Al(iPr-amd) adsorbed on Al/Ni-terminated NiAl(110), iPr-amd: N,N'-diisopropylacetamidinate
functional: rev-vdW-DF2
smallest bond length between Al of the adsorbate and Ni of the surface: 2.40 Å
nearest-neighbour distance from adsorbate Al to surface Al: 2.85 Å
d(Al–C) in the adsorbate: 2.35 Å
d_max(C-C) within the adsorbate: 1.53 Å
d(Al–N) in the adsorbate: 1.93 Å
max. C-N bond length (adsorbate): 1.46 Å